DFT results

According to DFT (r2SCAN), Mg3Rh (space group P-1) has a ρ of 4.07 g/cm3, a decomposition energy (negative if stable) of 28 meV per atom, an energy of cohesion of 2.96 eV atom⁻¹ and a DOS at EF of 0.44 per eV per atom.